Calculated properties

Interstitial H next to interstitial H in monoclinic HfO2 (space group P21/c) (net spin 0 μB at charge +2 and 1 μB at charge +1) was studied in DD-r2SCAN (remark: one charge is never the lowest (negative U); the pair isn't bound at some charges; such values missed their lab check), where its relaxation energy in charge state +2, from the equilibrium geometry of charge state +1 equals 1.09 eV, its Huang–Rhys factor in charge state +2, starting from the geometry of charge state +1 equals 27, its 1D effective phonon energy ħΩ, charge +2, +2/+1 CCD equals 34 meV and its 1D effective phonon energy ħΩ, charge +1, +2/+1 CCD equals 30 meV.